DFT results

ZrWMo14 (Cmmm, No. 65); r2SCAN; tungsten electric field gradient (V_zz): -5.25 ×10²¹ V/m²; η_Q(W): 0.02
SrAgPaS4 (Imma); r2SCAN+rVV10; protactinium electric field gradient (V_zz): 39.7 ×10²¹ V/m²; η_Q(Pa): 0.33
HfZrCoCu (Amm2, No. 38); r2SCAN; copper electric field gradient (V_zz): 5.74 ×10²¹ V/m²; η_Q(Cu): 0.05; magnitude of e²qQ/h at the Cu site: 30.5 MHz; Cu NQR frequency ν_NQR (highest line): 15.3 MHz
Ba2Sn2As2P (C2/m, No. 12); r2SCAN+rVV10; arsenic electric field gradient (V_zz): -13.8 ×10²¹ V/m²; η_Q(As): 0.52; magnitude of e²qQ/h at the As site: 104 MHz; As NQR frequency ν_NQR (highest line): 54.2 MHz; phosphorus electric field gradient (V_zz): 11.0 ×10²¹ V/m²; η_Q(P): 0.27